{"formula": "amorphous ternary oxide containing gallium and zinc in a mole ratio of 1 to 2", "case": "O atom (neighbours Ga at 1.89 Å (which has 5 O), Ga at 1.93 Å (5 O), Zn at 1.95 Å (4 O), Zn at 2.38 Å (4 O); 3.98 Å from the defect) at an O vacancy holding two H (charge 0; as two H on metals; the missing O was bonded to 2 Ga and 1 Zn; nearest metals Zn at 1.7 Å, Ga at 2.3 Å, Ga at 2.3 Å, Zn at 3.4 Å and Ga at 3.4 Å)", "xc": "r2SCAN ΔSCF", "remark": "not checked against measurements; a learned potential made the glass", "O 1s core-level binding energy shift relative to the O average in the defect-free film [eV]": 0.14}
{"formula": "amorphous Hf0.5Zr0.5O2 on an amorphous SiO2 substrate", "case": "O atom (bonded to 2 Si at 1.70 to 1.73 Å and 1 Zr at 2.27 Å; 3.7 Å from the defect's centre; 0.1 Å into the amorphous Hf0.5Zr0.5O2 from the interface) at an O vacancy (charge +2; 3.1 Å into the amorphous SiO2 from the interface) in a stack", "xc": "PBEsol ΔSCF on HSE06 geometries", "remark": "atoms' shifts narrowly missed their lab check; one small model of the interface; includes a wider rearrangement of the stack", "EB(O 1s, with defect) − EB(O 1s, same atom without defect) [eV]": 1.62, "contribution of initial-state effects to the oxygen 1s XPS shift compared with the same atom without the defect [eV]": 1.23, "O 1s ΔBE, final-state part (with defect minus without, same atom) [eV]": 0.39}
{"formula": "4H-SiC(0001) with an overlayer of Al2O3", "case": "O atom (bonded to 4 Al at 1.87 to 2.20 Å; 4.7 Å from the defect's centre; 4.0 Å into the amorphous Al2O3 from the interface at the C face (000-1) of 4H-SiC) at an O vacancy (charge +2; 1.8 Å into the amorphous Al2O3 from the interface at the C face (000-1) of 4H-SiC) in a stack", "xc": "PBEsol ΔSCF on HSE06 geometries", "remark": "atoms' shifts narrowly missed their lab check; one small model of the interface; includes a wider rearrangement of the stack; atoms move off their sites", "O 1s chemical shift from the average binding energy in the bulk-like region of the amorphous Al2O3 in the absence of the defect [eV]": 1.60, "initial-state term of the O 1s XPS chemical shift, measured from the mean peak position within the amorphous Al2O3 layer of the model without the defect [eV]": 2.05, "O 1s binding energy shift arising from final-state effects, relative to the average line inside the amorphous Al2O3 in the absence of the defect [eV]": -0.45}
{"formula": "HfO2/SiO2 on Si0.5Ge0.5(001) strained to Si", "case": "O atom (bonded to 2 Si at 1.64 Å with an angle of 163°; 2.4 Å into the amorphous SiO2 from the Si0.5Ge0.5/SiO2 interface at the channel's upper face) in a stack", "xc": "PBEsol ΔSCF on HSE06 geometries", "remark": "atoms' shifts narrowly missed their lab check; one small model of the interface; the alloy is an ordered stand-in", "O 1s BE shift (vs. mean line inside the a-SiO2 on top of the channel) [eV]": 0.09, "initial-state part of ΔEB(O 1s) w.r.t. the mean EB of interior sites in the amorphous SiO2 atop the channel [eV]": 0.22, "final-state (FS) part of the oxygen 1s photoemission shift, measured from the average line inside the amorphous SiO2 atop the channel [eV]": -0.13}